First-principles data

Within LAK on r2SCAN geometries, a Ga atom (bonded to 5 O at 1.85 to 2.24 Å) in amorphous Ga-Zn oxide (Ga:Zn = 2:1) (defect-free, quenched sample 6) (remark: such values missed their lab check; a learned potential made the glass) is found to have a nuclear quadrupole coupling constant C_Q of ⁷¹Ga of -14.8 MHz. Within HSE06 band edges on the r2SCAN+rVV10 line-up, a hexagonal wurtzite Ga0.67Sc0.33N(0001) slab between the Al-terminated (001) surfaces of two RuAl electrodes shorted together (8 cation layers thick, ordered alloy with zigzag minority-cation chains, CsCl-type RuAl strained to match the film, abrupt interfaces, single domain) (remark: this method missed its lab check) is found to have an n-type Schottky barrier with polarisation pointing away from the interface of 1.56 eV, a conduction-band offset from the electrode Fermi level (P toward the interface) of 1.34 eV, a hole Schottky barrier height with polarization pointing away from the interface of 2.76 eV and a hole SBH at the interface on the head side of the polarization vector of 2.98 eV. An F atom (in F3S; bonded to S; F-S 1.69 Å) of reacted SF4 (split into F3S (on Ru) and F (on Ru)) on adsorbate-free Ru(0001) (adsorbate coverage of 0.99 per nm²) was studied in RPBE ΔSCF on r2SCAN+rVV10 geometries (remark: not checked against measurements; other products may be lower), where its ΔEB(F 1s) + Φ(adsorbate-free surface), relative to the average over 4 F bonded to S in gaseous SF4 equals -5.17 eV. substitutional Mn on the Ni site of the Σ9(221)[1-10] symmetric tilt grain boundary in CsCl-type NiAl (with 1.35 solute atoms per square nanometre) was studied in DFT (r2SCAN) (remark: a lower structure may exist), where its min. Mn-Al interatomic distance, d_min equals 2.51 Å, its min. Mn-Ni interatomic distance, d_min equals 2.54 Å, its net Bader charge of the Mn solute atom equals -0.50 e, its expansion normal to the boundary relative to the clean boundary equals 0.04 Å and its Mn impurity moment equals 3.21 μB. Within rev-vdW-DF2, an ordered monolayer of the thiol C11H25NS (R-SH → RS* + H*, R = 11-aminoundecyl, H* on a surface anion) on bare monoclinic WO3(001) (1.84 molecules per nm², 1 per cell) (remark: not checked against measurements; protons moved, so the layer isn't quite the equation's product) is found to have an energy change per molecule on reaction of the gas with the uncoated surface (negative if energy is released) of -1.79 eV and an energy change per unit area on reaction of the gas with the uncoated surface (negative if energy is released) of -3.3 eV/nm². Within r2SCAN+rVV10//rev-vdW-DF2, the reaction Rh(hfac)(CO)2* + O* → Rh(CO)2* + CF3C(O)2CHC(CF3)O* on Rh(100) (hfac: hexafluoroacetylacetonate) (remark: the same calculation in rev-vdW-DF2 missed its lab check; only an estimate, as no saddle converged) is found to have an activation energy relative to the separately adsorbed reactants of 1.37 eV. The band of the O-H stretch of hydrogen-bonded OH bonded to Si (the lower in wavenumber of 2 such; one mode per cell) at the reacting site after the step O-SiMe3* + SiH(NMe2)3 → O-SiH(NMe2)2* + SiMe3(NMe2) (earlier: SiMe3(NMe2) binds at O-H and loses NMe2 as HNMe2) on α-cristobalite SiO2(101) surface with 4.9 single silanol groups per nm² (cell area 1.6 nm²) was studied in DFT (PBEsol) (remark: not checked against measurements; the product may have lower forms), where its absolute IR intensity A per cell (E-field perpendicular to the surface) equals 840 km/mol. Mg_Co at the Si-terminated CoSi2(111)/Ta-terminated WC-type TaN(0001) coincidence interface (most stable site, solute coverage 1 atom per 0.86 nm², 7:12 coincidence cell, 10.9° rotation, TaN strained -2.2% and -2.2%) was studied in DFT (r2SCAN) (remark: an idealized interface, with no sites tried inside the TaN), where its closest Mg-Si separation at the solute atom equals 2.58 Å, its closest Mg-Ta separation at the solute atom equals 2.81 Å, its closest Mg-Co separation at the solute atom equals 3.31 Å, its net Bader charge of the Mg solute equals 1.58 e and its Voronoi polyhedral volume of the Mg solute atom equals 16.4 Å3. An ordered monolayer of the carboxylic acid C11H5F17O2 (R-COOH → RCOO* + ½ H2, R = 1H,1H,2H,2H-perfluorodecyl) on bare Ag(111) substrate (1-molecule cell, 2.32 molecules/nm²) was studied in rev-vdW-DF2 (remark: this kind of calculation missed its lab check), where its adlayer thickness from the outermost atom of the uncoated surface to that of the adsorbates, disregarding hydrogen equals 10.7 Å. The La-C pair (La_{Hf}–C_{O}) in o-HfO2 in Pca2_1 (charge 0, spin 1/2, on the O site with 4 Hf at a mean 2.18 Å, about C1 symmetry, nucleus: O with 3 Hf at 2.01 to 2.22 Å, 2.81 Å from the atom with the most spin) was studied in PBEsol on HSE06 geometries (remark: the electron may be partly the host's own), where its ¹⁷O hyperfine coupling (Axx + Ayy + Azz)/3 equals -6.31 MHz, its ¹⁷O dipolar hyperfine coupling T (A∥ = a_iso + 2T) equals -4.27 MHz, its oxygen-17 quadrupole coupling constant (QCC) equals 1.57 MHz and its net spin within the atom's Voronoi cell equals 0.032 electrons. Within RPBE on r2SCAN geometries, substitutional La in Nb in Im-3m (remark: not checked against measurements) is found to have a dissolution energy of La, referenced to bulk La of 1.85 eV. Within DFT (r2SCAN), an O atom (bonded to 1 In and 2 Ga; 1.82 Å from the defect) at interstitial H (charge -1; as a hydroxyl; nearest metals Ga at 2.4 Å, Ga at 2.6 Å, In at 2.6 Å, Ga at 2.7 Å and In at 3.0 Å) in amorphous indium-gallium oxide (1:2 In:Ga) (remark: such values missed their lab check; a learned potential made the glass; metals trap two of the electrons, and in HSE06 such forms are almost never as stable as charge +1) is found to have a ¹⁷O quadrupolar coupling constant C_Q of 3.24 MHz and an EFG tensor asymmetry of 0.67.